Computed values

Calculations on monoclinic CrRh6Ir2 [C2/m] with r²SCAN yield a mean net atomic charge of Cr from Bader analysis of 1.06 e, a mean net atomic charge of Rh from Bader analysis of -0.07 e and a mean net atomic charge of Ir from Bader analysis of -0.33 e.

With r2SCAN+U+rVV10, we obtain for tetragonal Rb3Mn2I2Br5 [I4/mmm] a magnetization M of 0.00 Bohr magnetons per atom.